First-principles data

When Ag2Ba3Pd4 (#12) is calculated with r2SCAN meta-GGA, the density of states at the Fermi level is 0.38 per eV per atom.

When Ga3Ge2PtScY2 (#38) is calculated with r2SCAN meta-GGA, the density of states at the Fermi level is 0.46 per eV per atom.

We ran r2SCAN meta-GGA on NbW8 (#139) and found that its density of states at the Fermi level is 0.35 per eV per atom.

We ran r2SCAN meta-GGA on BaPtAu3 (P63/mmc) and found that its density of states at the Fermi level is 0.31 per eV per atom.

When Co6GaTi5 (#71) is calculated with r2SCAN meta-GGA, the density of states at the Fermi level is 0.41 per eV per atom.

When MnSi2Zr (#55) is calculated with r2SCAN meta-GGA, the density of states at the Fermi level is 0.34 per eV per atom.

When IrSn2 (#64) is calculated with r2SCAN meta-GGA, the density of states at the Fermi level is 0.28 per eV per atom.

When SrCa2Pt9 (R-3m) is calculated with r2SCAN meta-GGA, the density of states at the Fermi level is 0.50 per eV per atom.